DFT results

compound, symmetry, case, method, theoretical band gap [eV], observed
WMo2N3, Cmc21, at 5 GPa, optB88-vdW, 0.00, -
Cd1 O2 Sn1, P4mm, -, HSE06@PBE, 1.24, -
ordered Ga₀.₅Al₀.₅P₀.₅Sb₀.₅, Pmm2, -, DFT (LDA), 0.21, -
Al1 O6 Sc1 Y2, P4/mmm, -, DFT-r2SCAN, 2.93, -
ordered Sn₀.₇₅Ge₀.₂₅O₂, C2/m, +4.5% (010) biaxial strain, HSE06@PBE, 2.36, -
HfNb3N4, Imm2, +3% biaxial strain in the (100) plane, DFT-PBE, 0.00, -
As2STe2, -, sheet, DFT-PBE, 0.75, -
ordered AlAs₀.₅Sb₀.₅, P3m1, +1.5% uniaxial strain parallel to [11̄00], PBE0, 1.34, -
Ag1 Na3 O2, R3̄m, -, DFT (LDA), 1.37, -
Ce1 La1 Ru4, F4̄3m, under 8 GPa pressure, DFT-PBE, 0.00, -
h-BN, P6₃/mmc, "uniaxial ε_[11̄00] = +2%, ε_⊥ = 0", r2SCAN+rVV10, 3.98, "unstrained BN (hexagonal (α-BN), P63/mmc): band gap 6.0 eV (approximate)"
Ge2 Si1, Imma, +0.75% shear deformation between [001] and [100], HSE06@PBE, 0.96, -